DFT results

With r2SCAN, we obtain for an O atom (bonded to 2 In and 1 Ga at 1.85 to 2.07 Å) in amorphous oxide with a metal composition of In:Ga:Zn = 2:1:1 (quenched structure 1, no defects) (remark: such values missed their lab check; a learned potential made the glass) a quadrupole coupling C_Q of ¹⁷O of 4.72 MHz and a field-gradient asymmetry η of 0.45.

With r2SCAN, we obtain for an O atom (bonded to 1 In, 1 Ga and 2 Zn; 2.89 Å from the defect) at an O vacancy holding two H (charge +2; as one H on metal and a hydroxyl; the missing O was bonded to 4 In; nearest metals In at 2.1 Å, In at 2.3 Å, In at 2.6 Å, In at 2.6 Å and In at 3.3 Å) in amorphous oxide with a metal composition of In:Ga:Zn = 4:2:3 (remark: such values missed their lab check; a learned potential made the glass) a quadrupole coupling C_Q of ¹⁷O of -2.49 MHz and a field-gradient asymmetry η of 0.73.